DFT results

1. rhombohedral CuVO2 [R-3m], temperature: 300, mass of: Cu, mass: 197.0: Boltzmann equation in PET-OMat, on a structure that the potential relaxed and DFT didn't, with Cu's mass set to 197 direction-averaged lattice thermal conductivity κ_lat at room temperature from the phonon BTE with a machine learning potential and one element's atomic mass altered 16.63 W/mK, κ_L along the highest-κ_L direction with one element's mass modified (BTE, MLIP, 300 K) 20.42 W/mK, Boltzmann-transport lattice thermal conductivity κ_l along the poorest-conducting direction at room temperature from a machine-learned force field after mass substitution on one element 14.73 W/mK, κ_L,max/κ_L,min at room temperature with the mass of one element altered (MLIP, BTE) 1.39, MLIP-BTE mean phonon thermal conductivity κ_ph at room temperature with no isotopic disorder and the atomic mass of one element replaced 17.02 W/mK, mean relative phonon linewidth at room temperature (BTE, machine-learning potential, one element's mass changed) 5.55 %
2. trigonal Sr3PtGe2Te3O18 [P312], temperature: 300, mass of: Pt, mass: 72.6: Boltzmann equation in PET-MAD, on a structure that the potential relaxed and DFT didn't, with Pt's mass set to 72.6 direction-averaged lattice thermal conductivity κ_lat at room temperature from the phonon BTE with a machine learning potential and one element's atomic mass altered 7.06 W/mK, κ_L along the highest-κ_L direction with one element's mass modified (BTE, MLIP, 300 K) 8.62 W/mK, Boltzmann-transport lattice thermal conductivity κ_l along the poorest-conducting direction at room temperature from a machine-learned force field after mass substitution on one element 3.93 W/mK, κ_L,max/κ_L,min at room temperature with the mass of one element altered (MLIP, BTE) 2.19, MLIP-BTE mean phonon thermal conductivity κ_ph at room temperature with no isotopic disorder and the atomic mass of one element replaced 7.16 W/mK, mean relative phonon linewidth at room temperature (BTE, machine-learning potential, one element's mass changed) 1.05 %
3. Be2GeO4 [R-3], temperature: 300, mass of: Be, mass: 65.4: Boltzmann equation in PET-MAD, on a structure that the potential relaxed and DFT didn't, with Be's mass set to 65.4 direction-averaged lattice thermal conductivity κ_lat at room temperature from the phonon BTE with a machine learning potential and one element's atomic mass altered 26.06 W/mK, κ_L along the highest-κ_L direction with one element's mass modified (BTE, MLIP, 300 K) 37.76 W/mK, Boltzmann-transport lattice thermal conductivity κ_l along the poorest-conducting direction at room temperature from a machine-learned force field after mass substitution on one element 20.21 W/mK, κ_L,max/κ_L,min at room temperature with the mass of one element altered (MLIP, BTE) 1.87, MLIP-BTE mean phonon thermal conductivity κ_ph at room temperature with no isotopic disorder and the atomic mass of one element replaced 26.40 W/mK, mean relative phonon linewidth at room temperature (BTE, machine-learning potential, one element's mass changed) 0.66 %
4. orthorhombic CsAgP [Cmce], temperature: 300, mass of: Ag, mass: 197.0: Boltzmann equation in PET-MAD, on a structure that the potential relaxed and DFT didn't, with Ag's mass set to 197 direction-averaged lattice thermal conductivity κ_lat at room temperature from the phonon BTE with a machine learning potential and one element's atomic mass altered 0.94 W/mK, κ_L along the highest-κ_L direction with one element's mass modified (BTE, MLIP, 300 K) 1.11 W/mK, Boltzmann-transport lattice thermal conductivity κ_l along the poorest-conducting direction at room temperature from a machine-learned force field after mass substitution on one element 0.69 W/mK, κ_L,max/κ_L,min at room temperature with the mass of one element altered (MLIP, BTE) 1.61, MLIP-BTE mean phonon thermal conductivity κ_ph at room temperature with no isotopic disorder and the atomic mass of one element replaced 0.94 W/mK, mean relative phonon linewidth at room temperature (BTE, machine-learning potential, one element's mass changed) 2.33 %
5. monoclinic AlPON2 [C2/m], temperature: 300, grain: 20, mass of: Al, mass: 39.5: Boltzmann equation in PET-MAD, on a structure that the potential relaxed and DFT didn't, with Al's mass set to 39.5 direction-averaged lattice thermal conductivity κ_lat at room temperature from the phonon BTE with a machine learning potential and one element's atomic mass altered 51.98 W/mK, κ_L along the highest-κ_L direction with one element's mass modified (BTE, MLIP, 300 K) 69.44 W/mK, Boltzmann-transport lattice thermal conductivity κ_l along the poorest-conducting direction at room temperature from a machine-learned force field after mass substitution on one element 36.65 W/mK, κ_L,max/κ_L,min at room temperature with the mass of one element altered (MLIP, BTE) 1.89, MLIP-BTE mean phonon thermal conductivity κ_ph at room temperature with no isotopic disorder and the atomic mass of one element replaced 52.02 W/mK, mean relative phonon linewidth at room temperature (BTE, machine-learning potential, one element's mass changed) 0.62 %
6. Cu2BeGeS4 [I-4], temperature: 300, grain: 20, mass of: Cu, mass: 6.9: Boltzmann equation in PET-MAD, on a structure that the potential relaxed and DFT didn't, with Cu's mass set to 6.9 direction-averaged lattice thermal conductivity κ_lat at room temperature from the phonon BTE with a machine learning potential and one element's atomic mass altered 27.57 W/mK, κ_L along the highest-κ_L direction with one element's mass modified (BTE, MLIP, 300 K) 27.97 W/mK, Boltzmann-transport lattice thermal conductivity κ_l along the poorest-conducting direction at room temperature from a machine-learned force field after mass substitution on one element 26.76 W/mK, κ_L,max/κ_L,min at room temperature with the mass of one element altered (MLIP, BTE) 1.05, MLIP-BTE mean phonon thermal conductivity κ_ph at room temperature with no isotopic disorder and the atomic mass of one element replaced 29.54 W/mK, mean relative phonon linewidth at room temperature (BTE, machine-learning potential, one element's mass changed) 2.80 %
7. tetragonal CdAsP [P41212], temperature: 300, mass of: As, mass: 121.8: Boltzmann equation in PET-MAD, on a structure that the potential relaxed and DFT didn't, with As's mass set to 121.8 direction-averaged lattice thermal conductivity κ_lat at room temperature from the phonon BTE with a machine learning potential and one element's atomic mass altered 4.17 W/mK, κ_L along the highest-κ_L direction with one element's mass modified (BTE, MLIP, 300 K) 4.47 W/mK, Boltzmann-transport lattice thermal conductivity κ_l along the poorest-conducting direction at room temperature from a machine-learned force field after mass substitution on one element 3.58 W/mK, κ_L,max/κ_L,min at room temperature with the mass of one element altered (MLIP, BTE) 1.25, MLIP-BTE mean phonon thermal conductivity κ_ph at room temperature with no isotopic disorder and the atomic mass of one element replaced 4.20 W/mK, mean relative phonon linewidth at room temperature (BTE, machine-learning potential, one element's mass changed) 1.17 %
8. trigonal NaRhGe2O6 [P-31m], temperature: 300, mass of: Na, mass: 6.5: Boltzmann equation in PET-MAD, on a structure that the potential relaxed and DFT didn't, with Na's mass set to 6.5 direction-averaged lattice thermal conductivity κ_lat at room temperature from the phonon BTE with a machine learning potential and one element's atomic mass altered 7.03 W/mK, κ_L along the highest-κ_L direction with one element's mass modified (BTE, MLIP, 300 K) 10.19 W/mK, Boltzmann-transport lattice thermal conductivity κ_l along the poorest-conducting direction at room temperature from a machine-learned force field after mass substitution on one element 0.72 W/mK, κ_L,max/κ_L,min at room temperature with the mass of one element altered (MLIP, BTE) 14.21, MLIP-BTE mean phonon thermal conductivity κ_ph at room temperature with no isotopic disorder and the atomic mass of one element replaced 7.12 W/mK, mean relative phonon linewidth at room temperature (BTE, machine-learning potential, one element's mass changed) 6.72 %